First-principles data

* reaction Ru(C6H6)(chd)* → Ru(chd)* + C6H6* on Ru(0001) precovered with 7.5 H per nm², 1.59 nm² cell, chd: 1,3-cyclohexadiene: RPBE//rev-vdW-DF2 (remark: the path may rise further; any barrier to entering the layer is left out; only an estimate, as no saddle converged) transition-state level on the energy profile, with the gas-phase reactant as zero 1.53 eV
* reaction Mo(CH2CHCH2)Cp(CO)2* → MoCp(CO)2* + CH2CHCH2* on Mo(110) precovered with 1.1 (Cp) per nm², slab cell with a surface area of 1.75 nm²: rev-vdW-DF2 (remark: this method missed its lab check on clean surfaces' barriers; the saddle has no imaginary mode on a rigid slab) transition-state level on the energy profile, with the gas-phase reactant as zero -5.04 eV
* Rh(CH$_2$CHCH$_2$)$_3$(ads) → Rh(CH$_2$CHCH$_2$)$_2$(CH$_2$CHCH)(ads) + H(ads) on Rh(111) at a NH precoverage of 5.7 nm⁻², slab cell with a surface area of 1.57 nm²: r2SCAN+rVV10//rev-vdW-DF2 (remark: the same calculation in rev-vdW-DF2 missed its lab check on clean surfaces' barriers; the barrier may be too low, as DFT didn't follow the whole path; any barrier to entering the layer is left out; DFT didn't follow the whole path; the slab's lower magnetic state isn't used) transition-state level on the energy profile, with the gas-phase reactant as zero -0.21 eV